{"formula": "amorphous Ta60Ir40", "xc": "r²SCAN", "remark": "a learned potential made the glass", "mass density ρm [g/cc]": 18.13, "mean coordination": 12.4, "average bond distance [Å]": 2.900, "formation energy per atom [eV/atom]": -0.386}
{"formula": "amorphous Ge23As17Se60", "xc": "r2SCAN+rVV10", "remark": "a learned potential made the glass", "mass density ρm [g/cc]": 4.240, "E-modulus [GPa]": 16.5, "mean coordination": 2.62, "average bond distance [Å]": 2.401, "formation energy per atom [eV/atom]": -0.140}
{"formula": "amorphous 57.1GeO2-33ZrO2-9.9Al2O3 (mol%)", "xc": "r2SCAN with HSE06's shift", "remark": "a learned potential made the glass", "calculated optical band gap (Tauc) [eV]": 5.09, "n(633 nm)": 1.866}
{"formula": "a-Zr0.47La0.28Al0.25O0.96N0.517", "xc": "r2SCAN+rVV10", "remark": "a learned potential made the glass", "mass density ρm [g/cc]": 5.257, "E-modulus [GPa]": 113, "average cation coordination number": 5.58, "average bond distance [Å]": 2.204, "formation energy per atom [eV/atom]": -2.84}
{"formula": "a-Ge15Sb10Se51Te24", "xc": "r²SCAN", "remark": "a learned potential made the glass", "low-frequency dielectric constant": 15.6}
{"formula": "a-Ge40As10Te50", "xc": "r2SCAN with HSE06's shift", "remark": "a learned potential made the glass; this method failed a lab check: Tauc gap, between like materials", "calculated optical band gap (Tauc) [eV]": 0.359}
{"formula": "amorphous Zn74Si26 oxide", "xc": "r2SCAN+rVV10", "remark": "a learned potential made the glass", "mass density ρm [g/cc]": 4.498, "E-modulus [GPa]": 83.8, "average cation coordination number": 4.10, "average bond distance [Å]": 1.890, "formation energy per atom [eV/atom]": -2.05}
{"formula": "amorphous 40Al2O3-51.9TiO2-8.1Nb2O5 (mol%)", "xc": "r2SCAN+rVV10", "remark": "a learned potential made the glass", "mass density ρm [g/cc]": 3.677, "E-modulus [GPa]": 137, "average cation coordination number": 5.13, "average bond distance [Å]": 1.885, "formation energy per atom [eV/atom]": -3.18}
{"formula": "amorphous Ge17As6Se57Te20", "xc": "r2SCAN with HSE06's shift", "remark": "a learned potential made the glass", "n(1550 nm)": 2.829}
{"formula": "amorphous 25.8Al2O3-37.7BaO-36.5HfO2 (mol%)", "xc": "r²SCAN", "remark": "a learned potential made the glass", "low-frequency dielectric constant": 12.6}
{"formula": "amorphous La64Si20Hf16 oxide", "xc": "r2SCAN+rVV10", "remark": "a learned potential made the glass", "mass density ρm [g/cc]": 6.128, "E-modulus [GPa]": 78.1, "average cation coordination number": 6.22, "average bond distance [Å]": 2.318, "formation energy per atom [eV/atom]": -3.63}
{"formula": "amorphous 52SnO2-27ZnO-21GeO2 (mol%)", "xc": "r2SCAN with HSE06's shift", "remark": "a learned potential made the glass", "calculated optical band gap (Tauc) [eV]": 2.56, "n(633 nm)": 1.982}
{"formula": "a-C58H31Si11 (2.476 g/cm3)", "xc": "r2SCAN+rVV10", "remark": "a learned potential made the glass", "E-modulus [GPa]": 241, "mean coordination": 3.70, "average bond distance [Å]": 1.653, "formation energy per atom [eV/atom]": 0.306, "hydrostatic pressure [GPa]": 15}
{"formula": "a-Al0.78La0.22O0.879N0.414", "xc": "r2SCAN with HSE06's shift", "remark": "a learned potential made the glass", "n(633 nm)": 1.942}
{"formula": "amorphous 76.3SnO2-16.1ZnO-7.5In2O3 (mol%)", "xc": "r2SCAN with HSE06's shift", "remark": "a learned potential made the glass", "n(633 nm)": 2.079}
{"formula": "amorphous 56.7ZnO-26.7GeO2-7Ga2O3-9.6SnO2 (mol%)", "xc": "r2SCAN+rVV10", "remark": "a learned potential made the glass", "mass density ρm [g/cc]": 5.240, "E-modulus [GPa]": 87.7, "average cation coordination number": 4.45, "average bond distance [Å]": 1.930, "formation energy per atom [eV/atom]": -1.70}
{"formula": "amorphous 89.5SiO2-10.5Na2O (mol%)", "xc": "r2SCAN with HSE06's shift", "remark": "a learned potential made the glass", "calculated optical band gap (Tauc) [eV]": 6.71, "n(633 nm)": 1.468}
{"formula": "amorphous 75SiO2-25La2O3 (mol%)", "xc": "a learned potential", "ρ_mass [g/cc]": 4.040, "total atom concentration [atoms/nm³]": 67.29, "average cation coordination number": 5.266}
{"formula": "a-Ge15As10Te46Se29", "xc": "r2SCAN+rVV10", "remark": "a learned potential made the glass", "mass density ρm [g/cc]": 4.986, "E-modulus [GPa]": 17.2, "mean coordination": 2.45, "average bond distance [Å]": 2.567, "formation energy per atom [eV/atom]": -0.0125}
{"formula": "a-As37Ge13Sb8Te42", "xc": "r2SCAN+rVV10", "remark": "a learned potential made the glass", "mass density ρm [g/cc]": 5.384, "E-modulus [GPa]": 23.7, "mean coordination": 2.77, "average bond distance [Å]": 2.640, "formation energy per atom [eV/atom]": 0.0771}
{"formula": "a-Ge16Te50S34", "xc": "r2SCAN with HSE06's shift", "remark": "a learned potential made the glass", "n(1550 nm)": 3.483}
{"formula": "amorphous 86.9Al2O3-13.1HfO2 (mol%)", "xc": "r²SCAN", "remark": "a learned potential made the glass", "low-frequency dielectric constant": 9.62}
{"formula": "amorphous Ge50Se31Te19", "xc": "r²SCAN", "remark": "a learned potential made the glass", "low-frequency dielectric constant": 27.2}
{"formula": "amorphous 66.7ZrO2-23.5La2O3-9.9BaO (mol%)", "xc": "r2SCAN with HSE06's shift", "remark": "a learned potential made the glass", "calculated optical band gap (Tauc) [eV]": 5.24, "n(633 nm)": 2.089}